First-principles data

layered perovskite Sr<sub>2</sub>IrO<sub>4</sub>, (103) surface, SrO (out of Sr<sub>2</sub>IrO<sub>2</sub>) termination above O, SrIrO (out of Sr<sub>2</sub>IrO<sub>2</sub>), O, O, Sr<sub>2</sub>IrO<sub>2</sub>, O, O, Sr<sub>2</sub>IrO<sub>2</sub> and O; r²SCAN; mean tensile surface stress (τ<sub>11</sub> + τ<sub>22</sub>)/2 0.9 N/m
La<sub>2</sub>Au<sub>3</sub>Ga<sub>4</sub>Al (P-4m2), (112) surface, AuGa termination above La<sub>2</sub>AuGa<sub>2</sub>Al; r²SCAN; mean tensile surface stress (τ<sub>11</sub> + τ<sub>22</sub>)/2 1.3 N/m
Hf<sub>2</sub>Ge (I4/mcm), (100) surface, Hf termination above Ge; r²SCAN; mean tensile surface stress (τ<sub>11</sub> + τ<sub>22</sub>)/2 0.4 N/m
Rb2KNiF6 (I4/mmm), (101) surface, ending in half a plane of K over Rb; r2SCAN+U; mean tensile surface stress (τ<sub>11</sub> + τ<sub>22</sub>)/2 0.5 N/m
RbAuUSe<sub>3</sub> (Cmcm), (130) surface, Au termination above Rb; r2SCAN+rVV10; mean tensile surface stress (τ<sub>11</sub> + τ<sub>22</sub>)/2 0.2 N/m
TaCoGe (Pnma), (210) surface, Ge termination above Ta; r²SCAN; mean tensile surface stress (τ<sub>11</sub> + τ<sub>22</sub>)/2 2.4 N/m
Bi<sub>6</sub>RuO<sub>12</sub> (P-1), (1-10) surface, Bi termination above O; r²SCAN; mean tensile surface stress (τ<sub>11</sub> + τ<sub>22</sub>)/2 0.4 N/m
SrLaO (C2/m), (001) surface, LaO termination above Sr, Sr, LaO and LaO; r2SCAN+rVV10; mean tensile surface stress (τ<sub>11</sub> + τ<sub>22</sub>)/2 0.0 N/m
Ti<sub>3</sub>Te<sub>4</sub> (C2/m), (40-1) surface, a half layer of TiTe<sub>2</sub> termination above Ti; r2SCAN+rVV10; mean tensile surface stress (τ<sub>11</sub> + τ<sub>22</sub>)/2 0.2 N/m
EuMgPb (Pnma), (101) surface, ending in Pb over Eu; r²SCAN; mean tensile surface stress (τ<sub>11</sub> + τ<sub>22</sub>)/2 0.6 N/m
Zr<sub>5</sub>CN<sub>4</sub> (R-3m), (10-11) surface, a half layer of Zr termination above N, Zr, N, Zr and C; r²SCAN; mean tensile surface stress (τ<sub>11</sub> + τ<sub>22</sub>)/2 -0.7 N/m
Cu<sub>2</sub>HgSiTe<sub>2</sub>Se<sub>2</sub> (C2), (100) surface, a half layer of Cu termination above Te; r2SCAN+rVV10; mean tensile surface stress (τ<sub>11</sub> + τ<sub>22</sub>)/2 0.2 N/m
tetragonal MnCuAs (P4/nmm), (001) surface, Mn termination above As; r²SCAN; mean tensile surface stress (τ<sub>11</sub> + τ<sub>22</sub>)/2 0.8 N/m
Rb (Im-3m), (211) surface, ending in Rb over Rb; r²SCAN; mean tensile surface stress (τ<sub>11</sub> + τ<sub>22</sub>)/2 0.0 N/m
Tl2TiO3 (Pnma), (100) surface, ending in O over TlO; r²SCAN; mean tensile surface stress (τ<sub>11</sub> + τ<sub>22</sub>)/2 -0.1 N/m
Sc2HfN2 (R-3m), (10-11) surface, ending in Sc over N and Hf; r²SCAN; mean tensile surface stress (τ<sub>11</sub> + τ<sub>22</sub>)/2 1.6 N/m
C<sub>10</sub>H<sub>12</sub>Co<sub>2</sub>N<sub>2</sub>O<sub>10</sub> (P2<sub>1</sub>/c), (010) surface, a half layer of H termination above a half layer of CN, a half layer of CH, a half layer of CH, H, a half layer of CN, H, C, O, O, a half layer of H and C; r2SCAN+rVV10; mean tensile surface stress (τ<sub>11</sub> + τ<sub>22</sub>)/2 0.1 N/m
CaAgO<sub>2</sub> (Cmme), (201) surface, O termination above Ca<sub>2</sub>Ag<sub>2</sub>O<sub>2</sub>; r²SCAN; mean tensile surface stress (τ<sub>11</sub> + τ<sub>22</sub>)/2 2.6 N/m
Sc<sub>5</sub>Te<sub>2</sub> (Cmcm), (001) surface, Sc<sub>5</sub>Te<sub>2</sub> termination above Sc<sub>5</sub>Te<sub>2</sub>; r²SCAN; mean tensile surface stress (τ<sub>11</sub> + τ<sub>22</sub>)/2 1.9 N/m
V<sub>8</sub>Zn (I4/mmm), (101) surface, 3 V termination above V<sub>2</sub>Zn; r²SCAN; mean tensile surface stress (τ<sub>11</sub> + τ<sub>22</sub>)/2 1.1 N/m
ZrSiS (P4/nmm), (001) surface, S termination above Zr; r²SCAN; mean tensile surface stress (τ<sub>11</sub> + τ<sub>22</sub>)/2 2.9 N/m
UMn<sub>2</sub>Si<sub>2</sub> (I4/mmm), (001) surface, a half layer of U termination above Si; r²SCAN; mean tensile surface stress (τ<sub>11</sub> + τ<sub>22</sub>)/2 0.1 N/m
Li<sub>3</sub>Pd (Fm-3m), (110) surface, Li<sub>3</sub>Pd termination above Li<sub>3</sub>Pd; r²SCAN; mean tensile surface stress (τ<sub>11</sub> + τ<sub>22</sub>)/2 0.5 N/m
La5Ti4O15 (P-3c1), (0001) surface, ending in La over 3 O; r²SCAN; mean tensile surface stress (τ<sub>11</sub> + τ<sub>22</sub>)/2 -1.0 N/m